Simulation summary

compound; symmetry; functional; DOS(E_F) [per eV per atom]
PdPtCuSb; F-43m; DFT (r2SCAN); 0.40
Y4Mo2Ga3C3; C2/c; DFT (r2SCAN); 0.44
Co5Pt; P4/mmm; DFT (r2SCAN); 0.77
Sc6SbAs2Se3; C2/m; DFT (r2SCAN); 0.41
La4Ga2Sn5; P2/m; DFT (r2SCAN); 0.30
SrAu4As2; P42/mnm; DFT (r2SCAN); 0.28
Sc4PdCu2In; R-3m; DFT (r2SCAN); 0.74
HfTi2Ni2; P4/mbm; DFT (r2SCAN); 0.94